{"formula": "orthorhombic Sc3Ni4Ge4 (scandium nickel germanide)", "sg": "Immm", "case": "r2SCAN-optimized geometry with lattice parameters a < b < c", "xc": "r2SCAN + Boltzmann transport with a constant relaxation time", "remark": "this method missed its lab check on Hall coefficients for a constant mean free path", "ordinary low-field Hall coefficient RH for B ∥ a at 295 K (negative for electrons) [×10⁻¹⁰ m³/C]": 3.06, "ordinary Hall effect (OHE) coefficient in a weak b-axis magnetic field at 295 K (negative for electrons) [×10⁻¹⁰ m³/C]": 2.26, "295 K low-field ordinary Hall coefficient (B along c, electrons negative, holes positive) [×10⁻¹⁰ m³/C]": 1.53, "direction-averaged ordinary low-field Hall coefficient RH at 295 K (negative for electrons) [×10⁻¹⁰ m³/C]": 2.28}
{"formula": "the gas-phase dissociative ionization e⁻ + GaMe2(PH3) → GaMe2⁺ + PH3 + 2 e⁻", "xc": "B2GP-PLYP-D3(BJ)//ωB97X-D3(BJ)", "remark": "not checked against measurements", "thermochemical reaction threshold ΔE(0 K) [eV]": 6.19}
{"formula": "polar orthorhombic (Pca21) HfO2 with Sr on 6.25% of the cation sites and compensating vacancies on 3.12% of the O sites", "case": "(111) film at -2% biaxial strain, one quasi-random Hf30Sr2O62 cell", "xc": "r2SCAN+rVV10", "volume per cation [Å3]": 33.00, "average polar distortion amplitude per anion, measured from the fluorite positions [Å]": 0.279, "average in-plane stress (positive = tensile, negative = compressive) [GPa]": -7.5}
{"formula": "bare Ru(0001)", "case": "reaction Mo(NMe2)4 → C8H23MoN4* + H* (by C-H scission; Mo(NMe2)4 = tetrakis(dimethylamido)molybdenum), 1.01 nm² cell, gas at 10 Pa", "xc": "transition-state theory on optB88-vdW//r2SCAN+rVV10", "remark": "r2SCAN+rVV10 missed its lab check on sticking probabilities; crowded by its periodic images", "Arrhenius activation energy referenced to the adsorbed state at 250 °C [eV]": 0.28, "decadic logarithm of the rate coefficient in s⁻¹ for reaction out of the adsorbed state at 250 °C": 10.3, "decadic logarithm of the reverse reaction rate constant, k in s⁻¹, at 250 °C": 4.7, "log10 of the reactive uptake coefficient at 250 °C": 0.0}
{"formula": "amorphous HfO2 surface with an OH density of 6.7 nm⁻²", "case": "reaction O-H* + MoO2Cl2 → O-MoO2Cl* + HCl at a full inhibitor layer of acetylacetone (enol) (bound by Hacac + OH* → C5H7O2* + H2O; 3.3 per nm²), less one molecule per cell,, in-plane cell area 1.19 nm²", "xc": "rev-vdW-DF2//r2SCAN+rVV10", "remark": "not checked against measurements; from a constrained structure, not a true saddle; one patch of a glass that a learned potential made; the products lie above the transition state", "ETS − E(separated reactants) [eV]": -0.63, "ΔETS = ETS(with inhibitor) − ETS(without inhibitor), best site on each surface [eV]": 0.17}
{"formula": "free-standing (0001) film of 9 cation layers cut from layered hexagonal (P63/mmc) AlN", "case": "Miller indices referred to a 3.3 × 3.3 × 4.1 Å cell, clean surface", "xc": "one-shot HSE06 on r2SCAN+rVV10 orbitals and geometries", "remark": "not checked against measurements", "surface energy γ (mean of both faces) [J/m2]": 0.89, "formation energy E_f with respect to bulk wurtzite (P63mc) [meV per cation]": 342.3, "energy of the crystal that it was cut from relative to the bulk wurtzite (P63mc) phase [meV per cation]": 227.3}
{"formula": "wurtzite ZnO with Sn on 4.17% of the cation sites and compensating vacancies on 4.17% of the cation sites", "case": "stress-free, one quasi-random Zn44Sn2O48 cell, single domain", "xc": "r2SCAN+rVV10", "remark": "not checked against measurements", "e33 [C/m²]": 1.79, "e31 [C/m²]": -0.51, "e15 [C/m²]": -0.46, "effective e31 of a clamped film [C/m²]": -1.58}
{"formula": "gaseous SnMe3(CH2tBu)", "case": "name: trimethyl(neopentyl)tin", "xc": "binary-encounter-Bethe (BEB) theory on Hartree-Fock orbitals with an ωB97M-V threshold", "remark": "not checked against measurements", "maximum total electron-impact ionization cross section [Å²]": 26.0, "position of the maximum in the electron ionisation cross-section [eV]": 72}
{"formula": "non-crystalline Al2O3 with 7.2 F atoms per square nanometre", "case": "reaction Al* + F* + HI(g) → AlI* + HF(g) at a top Al atom (originally bonded to 2 O and 2 F), 1.11 nm² slab cell", "xc": "ωB97M-V//r2SCAN+rVV10", "remark": "not checked against measurements; one patch of a glass that a learned potential made; the surface is metastable, as it has a lower form", "reaction energy of ligand uptake [eV]": 0.32}
{"formula": "gaseous OPh⁻", "case": "singlet, anion of: phenoxyl radical", "xc": "ωB97X-D3(BJ)", "d(C-O) [Å]": 1.266, "shortest C–C bond length [Å]": 1.382, "bond length r_max(C–C) [Å]": 1.441, "d(C-H) [Å]": 1.088}
{"formula": "O in place of one Ni atom 1.4 Å below the Al-terminated NiAl(100) surface", "case": "O relaxes off the site", "xc": "rev-vdW-DF2", "remark": "this method missed its lab check on pure metals", "ΔE_seg (this site minus the equivalent site at 4.3 Å depth) [eV]": -2.09}
{"formula": "the reaction CH3CHCH2* → CH3CCH2* + H* on Cu(111)", "xc": "optB88-vdW//rev-vdW-DF2", "remark": "the same calculation in rev-vdW-DF2 missed its lab check", "forward activation barrier from the adsorbed reactant [eV]": 1.46, "transition-state level on the energy profile, with the gas-phase reactant as zero [eV]": 0.99}
{"formula": "the gas-phase dissociation CF3CH2CH3 → CF3CH2CH2 + H", "case": "parent molecule: 1,1,1-trifluoropropane", "xc": "CCSD(T)//ωB97X-D3(BJ)", "remark": "not checked against measurements", "bond dissociation energy at 0 K [eV]": 4.35}
{"formula": "Si dangling bond (backed by three N) with added H near the interface of SiO2 on Si3N4", "case": "a-Si3N4 side of interface 1, d = 6.8 Å", "xc": "DFT (r2SCAN)", "remark": "one site in one model; a lower structure may be missing; not checked against measurements", "passivation energy with respect to molecular H2 for EF at midgap of amorphous Si3N4 (exothermic < 0) [eV]": -0.32}
{"formula": "gas-phase reaction GaH2Cl → GaHCl + H", "xc": "CCSD(T)//PBE0-D3(BJ)", "remark": "not checked against measurements", "bond dissociation enthalpy, ΔH_298 [kJ/mol]": 333.5}
{"formula": "gaseous GaH(PH3)⁻", "case": "doublet, anion of: hydrido(phosphine)gallium", "xc": "ωB97X-D3(BJ)", "zero-point energy [eV]": 0.802, "minimum harmonic frequency ω_min [1/cm]": 161, "highest harmonic vibrational frequency [1/cm]": 2423}
{"formula": "gas-phase dissociation SiMe3(OH) → SiMe2(OH) + CH3", "xc": "PBE0-D3(BJ)//ωB97X-D3(BJ)", "remark": "not checked against measurements", "bond dissociation energy at 0 K [eV]": 3.82}
{"formula": "WSi2", "sg": "I4/mmm", "case": "C11b structure, in tension along [110], other stresses relaxed", "xc": "DFT-PBEsol", "σ_true (tension, ε = 1%) [GPa]": 4.59, "σ_true (tension, ε = 2.5%) [GPa]": 10.9, "σ_true (tension, ε = 5%) [GPa]": 19.8, "σ_true (tension, ε = 7.5%) [GPa]": 27.0, "σ_true (tension, ε = 10%) [GPa]": 32.5}
{"formula": "bare W(110)", "case": "ordered monolayer of the phosphonic acid C2H7O3P (R-PO(OH)2 → RPO3H* + ½ H2, R = ethyl), 4.04 molecules per nm², 2 per cell", "xc": "r2SCAN+rVV10 on rev-vdW-DF2 geometries", "remark": "this kind of calculation missed its lab check; such changes were mostly too negative", "work function shift relative to the uncoated surface [eV]": -3.12}
{"formula": "amorphous In2O3", "case": "O atom (bonded to 4 In; to 3 In without the defect; 3.32 Å from the defect) at interstitial H (charge +1; as a hydroxyl; nearest metals In at 2.5 Å, In at 2.6 Å, In at 2.7 Å, In at 2.7 Å and In at 2.7 Å)", "xc": "LAK on r2SCAN geometries", "remark": "such values missed their lab check; a learned potential made the glass; the sign means little, as η is near 1", "¹⁷O quadrupolar coupling constant C_Q [MHz]": 3.06}
{"formula": "α-quartz SiO2", "sg": "P3221", "case": "Sb on Si's site, net spin 0 μB at charge +1 and 1 μB at charge 0", "xc": "DD-r2SCAN", "remark": "such values missed their lab check", "E_rel (q = +1, from the q = 0 geometry) [eV]": 2.35, "E_rel (q = 0, from the q = +1 geometry) [eV]": 2.01}
{"formula": "interstitial hydrogen near the interface between amorphous Al2O3 and the underlying amorphous SiO2", "case": "site in a-Al2O3 at 4.9 Å from interface no. 2, bound to 1 O in the +1 state and to 2 Al in the -1 state, Fermi energy at the a-Al2O3 valence band edge, vs. H2 molecules", "xc": "HISS", "remark": "one site in one model; not checked against measurements", "formation energy (q = +1) [eV]": -3.85}
{"formula": "Ti-substituted RhAl(110) (one Al replaced in the terminating Al/Rh plane)", "xc": "rev-vdW-DF2", "remark": "this method missed its lab check on pure metals", "substitutional formation energy E_form (Ti supplied by solid titanium, Al removed to solid aluminum) [eV]": 0.48, "ΔE_seg (this site minus the equivalent site at 4.3 Å depth) [eV]": 0.16}
{"formula": "SnFCl2 + F⁺ + 2e⁻ channel in the electron ionization of gas-phase SnF2Cl2", "xc": "ωB97M-V//ωB97X-D3(BJ)", "remark": "not checked against measurements", "thermochemical reaction threshold ΔE(0 K) [eV]": 22.02}